LaNbO4 in I41/a, (001) surface, 11.7 Å film by DFT-PBE => ⟨d$_{NN}$⟩ 1.965 Å, geometric slab thickness excluding atomic radii 10.59 Å, smallest interatomic separation 1.831 Å
Na2LiNi3O6 in P-1, (001) surface, 6.2 Å film by DFT-PBE => maximum local spin moment 0.731 Bohr magnetons
MgZn2O3 in P3m1, La substituting for Mg (site 1 of 2), 1 in 6 by WC (remark: doubtful: it includes the strain energy of another functional's geometry) => substitution energy 0.31 eV
NbPbS2 in P63/mmc, Se substituting for S, 25% Se by SCAN (remark: doubtful) => density of states within about 0.4 eV of the Fermi energy 0.336 states/eV per atom
Au3 Pt1 (010) in C2/m, 8.5 Å film by DFT-PBEsol => calculated energy gap 0.00 eV
zircon-type ZrSiO$_4$ (110), 4.7 Å film by DFT-PBE => ionisation energy 7.73 eV
N2 Ti1 Zr1 in P4/mmm, P at the N position (next to 2 Ti and 4 Zr), 1 in 16 by DFT-PBE => substitution energy 3.84 eV
Nb3 P4 Ta1 in C2 by DFT-HSE06 => calculated energy gap 0.00 eV
Li, (110) film, about 7 Å thick by DFT-PBEsol => workfunction 3.37 eV
Cu2 F5 Li1 in Cmcm by DFT-r2SCAN => maximum local spin moment 0.778 Bohr magnetons
Cu3Pt in Pm-3m by DFT-r2SCAN => density of states within about 0.4 eV of the Fermi energy 0.379 states/eV per atom
cubic BAs (110), 11.8 Å film by DFT-PBEsol => E$_{surf}$ 1.70 J m⁻²
La1 Nd1 Te6 in Amm2, sheet, 1 layer by PBE+D3(BJ) => calculated energy gap 0.00 eV
Al1 Ga1 Sb2 in R3m by LAK (remark: doubtful: it includes the strain energy of another functional's geometry) => formation energy -0.25 eV atom⁻¹
Al1 As2 Ga3 P2 (010) in Cm, 5.9 Å film by DFT-r2SCAN => ⟨d$_{NN}$⟩ 2.367 Å, geometric slab thickness excluding atomic radii 4.465 Å, smallest interatomic separation 2.316 Å
ZrSiC2 in P63mc, (11-20) surface, 8.2 Å film by PBE0@PBE => calculated lowest direct band-gap energy E$_{dir}$ 2.429 eV
Hf1 O4 V1 (100) in P$\bar{4}$2$_1$m, 9.3 Å film by DFT-PBEsol => maximum local spin moment 1.042 Bohr magnetons
Pb5 Se3 Te2 (100) in C2/m, 19.1 Å film by vdW-DF => ionisation energy 4.69 eV
LaAsTe in Pnma, neutral As vacancy, 24-atom cell by DFT-PBE => calculated energy separation between the highest filled and lowest empty states 0.000 eV
HfTiIr2Si4 in Pm by DFT-r2SCAN => density of states within about 0.4 eV of the Fermi energy 0.463 states/eV per atom
Co1 Mo1 Ti1 in Ima2 by EAM (force field) (remark: without LO-TO splitting) => highest-frequency Γ mode without LO–TO splitting 354 cm^-1
Li3As in Fm-3m, neutral As vacancy, 64-atom cell by DFT (LDA) (remark: doubtful) => net spin magnetic moment per cell 0.222 Bohr magnetons, maximum local spin moment 0.002 Bohr magnetons
As5 Ga4 In1 in R3m by PET-OMat-S (machine-learned potential) (remark: without LO-TO splitting) => highest-frequency Γ mode without LO–TO splitting 255 cm^-1
Bi1 Sb1 Te3 in C2/m, sheet, 1 layer by vdW-DF-C09 => cleavage energy 0.46 J m⁻²
F1 O1 Ti1 (0001) in R$\bar{3}$m, 5.8 Å film by DFT-PBEsol => magnetic moment 0.33 μ_B/atom
C1 Ca2 P2 Sc2 in P$\bar{6}$m2 by DFT (LDA) => density of states within about 0.4 eV of the Fermi energy 0.255 states/eV per atom
In5 P3 Sb2 in Imm2 by DFT-PBEsol => volume per atom 28.7 A^3/atom
TiP-type HfP (11$\bar{2}$0) in P6$_3$/mmc, 5.4 Å film by DFT-PBEsol => density of states within about 0.2 eV of the Fermi energy 0.433 states/eV per atom
C4 Hf1 Si2 Ti1 in P3m1 by DFT-PBE (remark: doubtful) => mean high-frequency relative permittivity 12.38, mean long-wavelength refractive index 3.519
Ga3Al2As4Sb in R3m by PET-MAD-S 1.6 (machine-learned potential) => volume per atom 24.1 A^3/atom
Ge2 O6 Ti1 (001) in C2, 5.8 Å film by PET-OMAD-S (machine-learned potential) => E$_{surf}$ 1.40 J m⁻²
TlGaSSe in P3m1 by PBE+D3(BJ) => unit-cell edge length a 3.862 Å, lattice parameter c 15.86 Å